According to GGA-PBEsol, trigonal CHf6 [#162] has a mass per unit volume of 13.14 g/cm3, an energy relative to competing phases of 65 meV atom⁻¹ and a D(EF) of 0.62 per eV per atom.
At the r²SCAN level, orthorhombic AlCaPd [#57] shows a mass per unit volume of 4.61 g/cm3, an energy relative to competing phases of -6 meV atom⁻¹, a cohesive energy per atom of 4.02 eV atom⁻¹ and a D(EF) of 0.38 per eV per atom.
According to r2SCAN+rVV10, orthorhombic LaYO3 [Pnma] has a mass per unit volume of 6.05 g/cm3, an energy relative to competing phases of 11 meV atom⁻¹ and a cohesive energy per atom of 7.23 eV atom⁻¹.
At the r²SCAN level, orthorhombic AlIrSc [#62] shows a mass per unit volume of 8.59 g/cm3, an energy relative to competing phases of 21 meV atom⁻¹, a cohesive energy per atom of 5.95 eV atom⁻¹ and a D(EF) of 0.54 per eV per atom.
According to r²SCAN, monoclinic CoMnSi2 [#4] has a mass per unit volume of 6.36 g/cm3, an energy relative to competing phases of 53 meV atom⁻¹, a cohesive energy per atom of 4.67 eV atom⁻¹ and a D(EF) of 0.30 per eV per atom.
According to r²SCAN, tetragonal Ge4Mn4YZr [#123] has a mass per unit volume of 6.64 g/cm3, an energy relative to competing phases of 56 meV atom⁻¹, a cohesive energy per atom of 4.31 eV atom⁻¹ and a D(EF) of 0.49 per eV per atom.
At the r²SCAN level, tetragonal AlFe3Si2 [#123] shows a mass per unit volume of 6.60 g/cm3, an energy relative to competing phases of 18 meV atom⁻¹, a cohesive energy per atom of 4.76 eV atom⁻¹ and a D(EF) of 0.52 per eV per atom.
At the r2SCAN+U level, monoclinic CaO8V3 [#11] shows a mass per unit volume of 3.53 g/cm3 and an energy relative to competing phases of 21 meV atom⁻¹.
According to r²SCAN, Cu3BeS4 [I-42m] has a mass per unit volume of 4.12 g/cm3, an energy relative to competing phases of 46 meV atom⁻¹, a cohesive energy per atom of 3.89 eV atom⁻¹ and a D(EF) of 0.53 per eV per atom.
When CMnO3 (R-3c) is measured, the density is 3.7 g/cm³ (rhodochrosite, at STP). At the r2SCAN+U+rVV10 level, calcite-type CMnO3 shows a mass per unit volume of 3.74 g/cm3 and an energy relative to competing phases of -173 meV atom⁻¹.
At the r2SCAN+rVV10 level, Ga3AlSb4 [P-43m] shows a mass per unit volume of 5.23 g/cm3, an energy relative to competing phases of 2 meV atom⁻¹ and a cohesive energy per atom of 3.20 eV atom⁻¹.
According to r2SCAN+rVV10, orthorhombic Au3In20MnSe32 [#42] has a mass per unit volume of 5.75 g/cm3, an energy relative to competing phases of 29 meV atom⁻¹, a cohesive energy per atom of 3.37 eV atom⁻¹ and a D(EF) of 0.08 per eV per atom.